{"formula": "the first transition state in the aqueous cleavage of the Ge-Ge bond of Ge(GeH3)(OH)2-GeH3 (a cluster model of germanium) by OH⁻", "case": "1 further explicit water, etchant at 1 mol/L, associative path; at this point: Ge-O forms and H transfer", "xc": "ωB97M-V/SMD//B3LYP-D4", "WBI(Ge–Ge_leaving)": 0.92, "IAO charge on the central Ge atom [e]": 0.94, "IAO partial charge of the leaving germanium atom [e]": 0.23, "Wiberg index of the developing Ge···O bond": 0.09}
{"formula": "(0001)-oriented α-Al₂O₃ with a hydroxylated surface (15.3 bridging OH sites/nm²)", "case": "band of the antisymmetric Hf-O stretch of O bonded to two Al and Hf (mixed with the skeletal bend at Al bonded to six O; one mode per cell) at the reacting site before the step O-H* + (O)2HfCl2* → (O)3HfCl* + HCl (earlier: HfCl4 binds at O-H and loses Cl as HCl, then the grafted group loses Cl as HCl to another O-H), 1.4 nm² surface cell", "xc": "rev-vdW-DF2", "remark": "such values missed their lab check in r2SCAN+rVV10; less sure, as it couples to atoms that were held", "harmonic frequency [1/cm]": 762}
{"formula": "layer of atomic nitrogen on the (101̄1) surface of ruthenium", "case": "4.5 × 10¹⁴ N atoms/cm²", "xc": "rev-vdW-DF2", "remark": "this method missed its lab check on pure metals", "E_ads per N atom vs. gas-phase NH₃ − (3/2) H₂, negative when exothermic [eV]": -0.18}
{"formula": "bare rutile TiO2(110)", "case": "etch step NF3(g) → 2 F (each on 1 Ti) + NF (on 1 O), with the surface's Ti-O parted (NF3 breaking its N-F bond), 1.15 nm² cell", "xc": "RPBE//r²SCAN+rVV10", "remark": "not checked against measurements; sensitive to the slab's thickness", "intrinsic activation energy (relative to the adsorbed reactant) [eV]": 0.68, "E_TS − E_separated reactants [eV]": 0.94, "reverse reaction barrier [eV]": 4.05, "overall energy barrier (largest energy rise from any state to any later state) [eV]": 0.94}
{"formula": "substitutional Sn on an In site with added F near the amorphous HfO₂/amorphous In₂O₃ interface", "case": "0.3 angstroms inside the In₂O₃ (amorphous) from interface 1", "xc": "DFT (r2SCAN)", "remark": "one site in one model; not checked against measurements", "binding energy E_b referenced to an isolated F atom, positive for a bound state, with the defect charge unchanged at +1 [eV]": 2.48}
{"formula": "amorphous In-Ga-O with In:Ga = 1:1", "case": "O atom (bonded to 1 In and 2 Ga; 1.79 Å from the defect) at an O vacancy with one H 2.4 Å away (charge -1; as H on metal; the missing O was bonded to 1 In and 2 Ga; the metals nearest to the vacant site are Ga at 1.3 Å, In at 1.9 Å, Ga at 2.2 Å, Ga at 3.6 Å and In at 3.6 Å)", "xc": "LAK on r²SCAN geometries", "remark": "such values missed their lab check; a learned potential made the glass; metals trap two of the electrons, and in HSE06 such forms are almost never as stable as charge +1", "¹⁷O quadrupolar coupling constant C_Q [MHz]": 4.85}
{"formula": "bare Ni(111) surface", "case": "ordered monolayer of the thiol C8H18S (R-SH → RS* + ½ H2, R = octyl), packing density 3.85 molecules/nm², 1 per supercell", "xc": "optB88-vdW on rev-vdW-DF2 geometries", "remark": "this kind of calculation missed its lab check; such changes were mostly too negative; noisy by about 0.05 eV", "work function shift relative to the uncoated surface [eV]": -1.33}
{"formula": "short-circuited Rh(111)/Hf₀.₅Zr₀.₅O₂(111)/Rh(111) capacitor with the film in the ferroelectric Pca2_1 phase", "case": "6 cation planes thick, ordered alloy, fcc Rh strained to fit the film, abrupt single-domain model, polarization counted from cubic fluorite, with 1/2 O removed and 1/2 F added for each outermost cation at its top interface, at the bottom electrode", "xc": "r²SCAN+rVV10", "remark": "this method missed its lab check; includes any change in the interface's bonding", "n-type SBH difference between polarization states (away from minus toward the electrode) [eV]": -0.15, "effective screening length λ_eff [Å]": -0.020}
{"formula": "c-Si", "case": "S_Si-S_Si associate, total magnetic moment 1 μB for q = +1 and 0 μB for q = 0", "xc": "hybrid DFT (HSE06)", "remark": "depends on the cell's size; from an extrapolated curve; such barriers missed their lab check, and real ones can be far lower", "classical thermal barrier for electron capture from the 1D configuration-coordinate model, starting charge state +1 [eV]": 0.27}
{"formula": "(111) superlattice composed of the perovskites BaTiO₃ and BaSnO₃", "case": "alternating 2 and 2 cation layers, zero-stress cell, space group R3̄m, pseudocubic axes a ≤ b ≤ c, single domain, 0 K, constant strain", "xc": "DFT (PBEsol)", "remark": "the same calculation in r2SCAN+rVV10 missed its lab check", "orientationally averaged static dielectric constant": 550, "out-of-plane static relative permittivity": 44.6, "ε_s along a": 550, "static dielectric constant along b": 550, "static relative permittivity along the c axis": 550}
{"formula": "amorphous Ga-Zn-O with Ga:Zn = 1:1", "case": "O atom (neighbours Ga at 1.84 Å (which has 4 O), Zn at 1.98 Å (4 O), Zn at 2.04 Å (4 O), Zn at 2.21 Å (4 O)), pristine structure from quench run 1, 1 eV line broadening, absolute energy scale set by the measured peak of ZnO", "xc": "r²SCAN with half a core hole", "remark": "not checked against measurements; a learned potential made the glass", "cross section at the 1st of 2 maxima in the O K-edge NEXAFS spectrum [Mb]": 1.23, "cross section at the 2nd of 2 maxima in the O K-edge NEXAFS [Mb]": 0.50}
{"formula": "baddeleyite (ZrO₂)", "case": "Si_Zr-Oᵢ associate, +1 charge state, S = 1/2, symmetry close to C1", "xc": "hybrid DFT (HSE06)", "total oxygen spin population [electrons]": 1.01, "total silicon spin population [electrons]": -0.01, "total zirconium spin population [electrons]": 0.00}
{"formula": "gaseous SiI(NMe2)2", "case": "name: bis(dimethylamido)iodosilicon", "xc": "G0W0@ωB97X-D3(BJ)//ωB97X-D3(BJ)", "remark": "not checked against measurements", "binding energy of occupied level 1, counted from the highest, with levels of like energy grouped [eV]": 7.3, "binding energy of occupied level 2, counted from the highest, with levels of like energy grouped [eV]": 8.7, "binding energy of occupied level 3, counted from the highest, with levels of like energy grouped [eV]": 8.9, "binding energy of occupied level 4, counted from the highest, with levels of like energy grouped [eV]": 9.3, "binding energy of occupied level 5, counted from the highest, with levels of like energy grouped [eV]": 9.5, "binding energy of occupied level 6, counted from the highest, with levels of like energy grouped [eV]": 9.9}
{"formula": "Cl diffusion along the Σ27 (115)[1-10] symmetric tilt grain boundary in fcc Cu", "xc": "DFT (PBEsol)", "remark": "the same calculation in r2SCAN missed its lab check", "energy of substitutional Cl relative to the lowest-energy Cl configuration there [eV]": 0.00, "energy of the Cl_Cu–V_Cu pair relative to the most stable Cl state there [eV]": 0.40, "energy of the Cl interstitial/interstitialcy relative to the lowest-energy Cl configuration there [eV]": 0.68}
{"formula": "diamond-cubic Ge", "sg": "Fd3̄m", "case": "Bi_Ge-S_Ge associate, at the measured lattice, charge -1, atom: Bi with 4 Ge at 2.71 to 3.17 Å and 1 S at 3.19 Å, part of the defect", "xc": "DFT (r2SCAN)", "ground-state partial charge on bismuth from Bader analysis [e]": 0.29}
{"formula": "InAs", "sg": "F4̄3m", "case": "(001)[110] shear loading, all other σ_ij = 0", "xc": "DFT (r2SCAN)", "effective elastic constant of the slowest sound wave at shear strain γ = 28% [GPa]": 4.7}
{"formula": "diamond (C)", "case": "S_C-Vac_C associate, charge -1, spin 1/2, about D3d symmetry, nucleus: C with 4 C at 1.54 to 1.55 Å, 5.67 Å from the atom with the most spin, mean of 6 alike", "xc": "hybrid DFT (HSE06)", "isotropic ¹³C hyperfine coupling constant [MHz]": 5.32, "b(¹³C) (where A∥ = a + 2b) [MHz]": 0.49, "N↑ − N↓ in the atom's Voronoi cell [electrons]": 0.004, "atomic s spin population ρ_s (PAW sphere) [electrons]": 0.001, "p contribution to the site's PAW-sphere spin magnetisation [electrons]": 0.002}
{"formula": "the second transition state in the aqueous cleavage of the Si-O bond of Si(OH)3-OB(OH)3⁻ (a cluster model of borosilicate glass) by water (helped by NH3)", "case": "3 further explicit waters, etchant at 1 mol/L, associative path; at this point: H transfer", "xc": "B3LYP-D4/C-PCM", "internuclear distance of the scissile Si–O bond to the leaving group [Å]": 1.799, "absolute value of the imaginary frequency [1/cm]": 830}
{"formula": "intermediate formed when YCl₃ undergoes gas-phase ligand exchange with AlH(CH₃)₂ to yield YHCl₂ and Al(CH₃)₂Cl", "case": "spin multiplicity 1, containing both the breaking and the forming bonds", "xc": "r²SCAN-D4//ωB97X-D3(BJ)", "remark": "not checked against measurements", "H_rel (298 K, separated reactants as zero) [kJ mol⁻¹]": -156.2}
{"formula": "β-Si3N4(0001) with 6.0 OH and 6.0 NH per nm²", "case": "loss peak (mostly the N-H stretch of hydrogen-bonded NH bonded to two Si) in the infrared difference spectrum (after less before, reacting groups only, field normal to the surface, 20 cm-1 line width) of the step O-H* + HfCl4 → O-HfCl3* + HCl, 1.5 nm² cell", "xc": "r²SCAN+rVV10", "remark": "such values missed their lab check in r2SCAN+rVV10; the product may have lower forms", "harmonic frequency [1/cm]": 3406}
{"formula": "zinc-blende SiGe", "case": "Mn_Si, an ordered alloy, charge -2, spin 5/2, about Td symmetry, nucleus: Mn with 4 Ge at 2.46 Å, part of the defect and with the most spin", "xc": "hybrid DFT (HSE06)", "remark": "transition-metal guests' couplings missed their lab check; the orbital term is left out, and may be large", "isotropic part of the manganese-55 hyperfine interaction [MHz]": -50.2, "⁵⁵Mn dipolar HFC constant (A∥ − A_iso)/2 [MHz]": 0.00}
{"formula": "amorphous Ga-Zn oxide (Ga:Zn = 2:1)", "case": "Ga atom (bonded to 5 O; 3.56 Å from the defect) at an O vacancy (charge +2; the missing O was bonded to 2 Ga and 2 Zn; nearest metals Ga at 2.1 Å, Zn at 2.2 Å, Ga at 2.4 Å, Ga at 3.5 Å and Zn at 3.5 Å)", "xc": "DFT (r2SCAN)", "remark": "such values missed their lab check; a learned potential made the glass; includes a lasting rearrangement of the glass", "⁷¹Ga NMR quadrupolar coupling parameter C_Q [MHz]": -5.0, "asymmetry parameter of the nuclear quadrupole interaction": 0.30}
{"formula": "a 5-atom Rh cluster on bare IrO2(110)", "case": "lowest form found, unreacted with the surface", "xc": "RPBE", "remark": "the same calculation in r2SCAN+rVV10 missed its lab check; may include a change of the surface itself; the thin slab distorts", "reaction energy for cluster(N) → cluster(N−1) + isolated adatom, all adsorbed [eV]": 1.46}
{"formula": "amorphous In-Ga-Zn oxide (In:Ga:Zn = 3:1:1)", "case": "O atom (bonded to 2 In and 1 Ga; 2.72 Å from the defect) at an O vacancy with one H 2.8 Å away (charge -1; as H on metal; the missing O was bonded to 3 In and 1 Ga; the metals nearest to the vacant site are Ga at 1.4 Å, In at 2.0 Å, In at 2.5 Å, In at 3.6 Å and Ga at 3.9 Å)", "xc": "DFT (r2SCAN)", "remark": "not checked against measurements; a learned potential made the glass; metals trap two of the electrons, and in HSE06 such forms are almost never as stable as charge +1; without the cell's charged background, about 0.2 eV higher per unit of positive charge; with the core hole its sign may differ", "initial-state ΔBE(O 1s) vs. the O mean in the defect-free film [eV]": -0.15, "initial-state oxygen 1s core-electron binding energy minus that of the same atom without the defect [eV]": -0.10}
{"formula": "Si-Br acid hydrolysis of Si(SiH₃)₃-Br with H₃O⁺ (halogen-etched Si cluster model, aqueous)", "case": "without additional explicit water molecules, etchant 1 mol L⁻¹, direct path (no adduct)", "xc": "ωB97M-V/SMD//B3LYP-D4", "remark": "this method missed its lab check; with so few waters the barrier may be far off", "activation free energy at 25 °C (largest rise from the reactants or any earlier minimum) [kJ mol⁻¹]": 198.7, "log10 of the Eyring rate constant per bond (s⁻¹) at 25 °C and 1 M etchant": -22.0, "log_10 of the per-bond second-order Eyring rate constant (M⁻¹ s⁻¹) at 25 °C in the dilute limit": -22.0}
{"formula": "2H-WS2", "sg": "P63/mmc", "case": "Nb on W's site next to interstitial H, 2H polytype, at the measured lattice, charge 0, atom: S with 2 W at 2.41 Å and 1 Nb at 2.43 Å, 2.4 Å from the defect", "xc": "PBEsol ΔSCF on r²SCAN geometries", "remark": "such values missed their lab check, which had only other elements", "E_B(S 2p) − E_B(S 2p, perfect crystal) [eV]": -0.27}
{"formula": "HfO₂", "sg": "Pca2₁", "case": "La_Hf, total magnetic moment 1 μB for q = 0 and 0 μB for q = -1", "xc": "DFT (r2SCAN)", "remark": "the same atoms are lower as another defect", "total mass-weighted distortion ΔQ (0/-1) [amu^½ Å]": 2.76, "maximum atomic displacement between charge states 0 and -1 [Å]": 0.20}
{"formula": "silicon-rich hydrogenated amorphous silicon nitride (SiN:H) with 13% H (modelled as Si52N56H16)", "case": "one Ar atom, at one cell's lowest site, centred 2.39 Å from the nearest atom of the undisturbed glass, closest contact Ar to H 2.58 Å", "xc": "PBE0-D3(BJ) on r²SCAN+rVV10 geometries", "remark": "not checked against measurements; the glass is a bond-switching model", "solution energy E_sol (gas-phase reference, negative = bound) [eV]": -0.09}
{"formula": "LiF(100) surface", "case": "ligand transfer F* + BCl3 → Cl* + BFCl2, which hands Cl to a top Li atom (originally bonded to 5 F), 1.18 nm² supercell", "xc": "RPBE//r²SCAN+rVV10", "remark": "not checked against measurements", "energy of adsorption before the reaction step (negative if bound) [eV]": 0.08, "energy change of reaction, separated reactants to products after desorption [eV]": -0.09, "final-state energy before desorption, relative to the separated reactants [eV]": 0.04, "product desorption energy [eV]": -0.12}
{"formula": "W", "sg": "Pm-3n", "case": "A15 structure, in tension along [110], other stresses relaxed", "xc": "DFT (PBEsol)", "true stress σ at a tensile strain of 15% [GPa]": 32.7}
{"formula": "Mo3Al", "sg": "Pm-3n", "case": "Cr3Si-type structure, in tension along [110], other stresses relaxed", "xc": "DFT (r2SCAN)", "remark": "this method missed its lab check", "ideal strength in tension (first peak of the true stress vs. strain curve) [GPa]": 31.7, "ratio of theoretical strength to Young's modulus (σ_th/E)": 0.102}
{"formula": "monolayer MoS₂", "case": "one impact of a neutral 25 eV Ne atom, perpendicular impact on a slab at 0 K, lateral offsets of 1.44 and 1.89 Å from two uppermost S atoms, depth positive below the highest host atom and negative above", "xc": "r²SCAN molecular dynamics", "remark": "one trajectory, not a mean", "ΔE_pot(t = 24.5 fs) [eV]": 10.33, "ΔE_pot(t = 31.2 fs) [eV]": 13.13, "ΔE_pot(t = 49.7 fs) [eV]": 14.10, "ΔE_pot(t = 95 fs) [eV]": 18.05, "ΔE_pot(t = 144.7 fs) [eV]": 10.27, "ΔE_pot(t = 169.7 fs) [eV]": 11.65}